Computed values

Q: What does PET-OMat-S (machine-learned potential) give for SnSi2Ge3 (space group I-4m2) ((001) biaxial strain, ε = -0.75%)?
A: The lowest optical phonon at the zone centre (negative if imaginary) is 61.51 cm⁻¹.

Experimentally, TlI (Cmcm) has a formation enthalpy of -124.2 kJ/mol (298 K).
Task: estimate the DFT-LDA result for yellow TlI.
Answer: energy of formation -0.83 eV per atom

Q: What does r2SCAN meta-GGA give for Ba2ScNbO6 (space group P4/mmm) ((001) biaxial strain, ε = -3%) (remark: doubtful)?
A: The hole mass (harmonic mean over directions) is 1.597 m_e.

Task: estimate the DFT-LDA result for SrAl6ZrO12 (space group C2) ((100) plane strained biaxially by -3%, remaining dimensions unchanged).
Answer: calculated band gap 3.50 eV

Task: estimate the PET-MAD-S 1.6 (machine-learned potential) result for CuAu-type In0.5Ga0.5As (pressurized to 3 GPa) (remark: without LO-TO splitting).
Answer: top optical phonon 252 cm⁻¹

Task: estimate the DFT (PBE) result for NaMo3Se3 (space group P63/m) (-1% biaxial strain in the (11-20) plane).
Answer: volume 21.5 Å³ per atom

Q: What does DFT-LDA give for 1T-HfS2 (space group P-3m1)?
A: The calculated smallest direct gap is 1.632 eV.

Q: What does DFT (PBEsol) give for Sn3Ge3N8 (space group Pm) (remark: doubtful)?
A: The hole mass (harmonic mean over directions) is 2.593 m_e.